DFT results

Within transition-state theory on rev-vdW-DF2//r²SCAN+rVV10, the reaction OH* + MeSO3H → O3SMe* + H2O (surface group's replacement) on silanol-terminated SiO₂(101) in the α-cristobalite structure, αOH = 4.9 OH/nm² (single silanols only) (1.63 nm² supercell) (remark: not checked against measurements) is found to have a log10 of the rate in s⁻¹ per unoccupied site for gas-phase reactant at 1 Torr crossing the barrier at 100 °C of -1.7, a log10 of the rate in s⁻¹ per unoccupied site for gas-phase reactant at 1 Torr crossing the barrier at 200 °C of -1.3, a log10 of the rate in s⁻¹ per unoccupied site for gas-phase reactant at 1 Torr crossing the barrier at 300 °C of -1.1, a log10 of the rate in s⁻¹ per unoccupied site for gas-phase reactant at 1 Torr crossing the barrier at 400 °C of -0.9, a log10 of the surface reaction rate constant in s⁻¹, starting from the adsorbed state, at 100 °C of -1.3 and a log10 of the surface reaction rate constant in s⁻¹, starting from the adsorbed state, at 200 °C of 1.5.
Within transition-state theory on HSE06-D3(BJ)//r²SCAN+rVV10 with a ωB97M-V cluster correction, the reaction SiH2Cl2(g) → SiHCl2* + H* (dissociative adsorption) at the two atoms of one dimer (bare Si and bare Si) on otherwise Br-terminated Si(001)-(2×1) (2.36 nm² supercell) (remark: r2SCAN+rVV10 missed its lab check on barriers) is found to have a log10 of the rate in s⁻¹ per unoccupied site for gas-phase reactant at 1 Torr crossing the barrier at 400 °C of 2.3, a log10 of the rate in s⁻¹ per unoccupied site for gas-phase reactant at 1 Torr crossing the barrier at 600 °C of 2.0, a log10 of the rate in s⁻¹ per unoccupied site for gas-phase reactant at 1 Torr crossing the barrier at 800 °C of 1.9, a log10 of the rate in s⁻¹ per unoccupied site for gas-phase reactant at 1 Torr crossing the barrier at 1000 °C of 1.9, a log10 of the surface reaction rate constant in s⁻¹, starting from the adsorbed state, at 400 °C of 8.0 and a log10 of the surface reaction rate constant in s⁻¹, starting from the adsorbed state, at 600 °C of 9.0.